First-principles data

Sr2PoO (space group P4/nmm, #129) by r²SCAN -> formation energy -2.39 eV atom⁻¹
MoTaCa2O6(12-1) surface (space group P21/m, #11) by r²SCAN -> E_surf 1.46 J/m2
V3NbC2 (space group Imma, #74) by r2SCAN+rVV10 -> net spin moment 0.00 μB/atom
Cu3Ni4MnV16O48 (space group C2) by HSE06 -> mass density 3.58 g/cm³, energy relative to competing phases 6 meV atom⁻¹
GaTi4N2(130) surface (space group Cmcm, #63) by learned potential, on a structure that it relaxed and DFT didn't -> machine-learning force field (MLFF) adsorption energy ΔE_ads of O at a geometry relaxed only with the MLFF -2.486 eV
GaZn2AgSe4 (space group I-42m, #121) by HSE06 -> calculated minimum vertical gap between the valence and conduction bands 1.89 eV, calculated fundamental gap including spin–orbit effects 1.79 eV
Ir2Dy2Li(211) surface (space group Immm, #71) by r²SCAN -> work function φ 3.14 eV
potassium stannate (K2SnO3) (space group Pnma, #62) by r²SCAN -> shear modulus μ 25 GPa, E 64 GPa
Pd3S2(10-11) surface (space group R32, #155) by r²SCAN -> E_surf 0.61 J/m2
IrSnO4(11-1) surface (space group P21/c, #14) by r²SCAN -> E_surf 1.47 J/m2
In2AuMg4 (space group I4/mmm, #139) by r2SCAN+rVV10 -> mass density 5.90 g/cm³, energy relative to competing phases 48 meV atom⁻¹, cohesion energy 2.58 eV atom⁻¹, N(E_F) 0.36 per eV per atom
ordered CaTe0.25S0.75 (space group I4/mmm, #139) by TDDFT on the F centre (PBE0, in an embedded cluster) -> average TD-DFT excitation energy of the F-center absorption band 2.73 eV, F-centre excitation energy (lowest band component, TD-DFT) 2.66 eV, F-band splitting from TDDFT 0.10 eV
WMg15Si16O48(010) surface (space group Cm, #8) by r²SCAN -> E_surf 0.82 J/m2
Sn3Ru2 (space group I-42m, #121) by r²SCAN -> net spin moment 0.00 μB/atom
ordered Mg0.8Cd0.2Se (space group P3m1, #156), Tl at the Cd position (TlCd) by the study of a defect (r2SCAN+rVV10, against HSE06's band edges) -> ΔH_f of the defect at E_F = E_VBM + E_g/2 in its most favorable growth limit 0.65 eV
C40 vanadium disilicide (space group P6422, #181) by r²SCAN -> calculated band gap 0.00 eV [observed: band gap 0 eV (a metal, no gap)]
Th2Mn12P7 (space group P-6) by r2SCAN+rVV10 -> net spin moment 0.00 μB/atom
SnTi9O20 (space group C2/m, #12) by HSE06 -> calculated band gap 3.44 eV
Pd3YbB (space group Pm-3m, #221) by r2SCAN+rVV10 -> net spin moment 0.00 μB/atom
GaNiPu (space group P-62m, #189) by r²SCAN -> highest magnetic moment on any atom 4.67 μ_B, spontaneous magnetization 0.00 T, spin polarization ratio at the Fermi energy (absolute value) 0.00 %, energy advantage of parallel spin alignment over the best alternative arrangement -69 meV per magnetic atom
rhombohedral AlBiO3 by rev-vdW-DF2 -> mass density 8.44 g/cm³, energy relative to competing phases 25 meV atom⁻¹ [observed: density 8.201 g/cm³ (perovskite, from unit-cell volume)]
TaAl3 (space group Pm-3m), (111) surface, slab: large by BEEF-vdW, on RPBE's structures -> ΔE_ads of O* (DFT, BEEF-vdW) -1.32 eV
Pt3Ca5(211) surface (space group I4/mcm, #140) by r2SCAN+rVV10 -> work function φ 2.87 eV
Ba3Al2O6 (space group I4/mmm) by HSE06 -> calculated band gap 3.05 eV
In36MnTe18Se17 (space group P3m1, #156) by r2SCAN+rVV10 -> bulk modulus K 28 GPa
Ag2SrSiS4 (space group I222, #23) by r²SCAN -> atomic volume 22.0 Å3/atom
Al2FeMn (space group Pmmm, #47) by r²SCAN -> mass density 5.16 g/cm³, energy relative to competing phases 29 meV atom⁻¹, cohesion energy 4.03 eV atom⁻¹, N(E_F) 0.40 per eV per atom
BeHg3Te4 (space group P-43m, #215) by a fit to the RPA's screening (on r2SCAN's bands) -> inverse screening length 1.14 Å⁻¹
RbBS2(10-11) surface (space group R-3c, #167) by r²SCAN -> ionization energy 5.18 eV
Al2SeS2 (space group I41md, #109) by HSE06 -> calculated minimum vertical gap between the valence and conduction bands 4.00 eV, calculated fundamental gap including spin–orbit effects 3.81 eV
InAuCa (space group Pnma, #62) by r²SCAN -> average surface energy of the equilibrium crystal shape 0.80 J/m2, percentage area of the main crystallographic form in the equilibrium habit 23 %, flatness of the crystal's equilibrium form 1.15, equilibrium crystal shape (ECS) elongation 1.01, equilibrium morphology sphericity 0.95, formation energy at a particle size of 5 nm -0.616 eV atom⁻¹
Au2Pd3Ba(21-32) surface (space group P6/mmm, #191) by r²SCAN -> work function φ 4.11 eV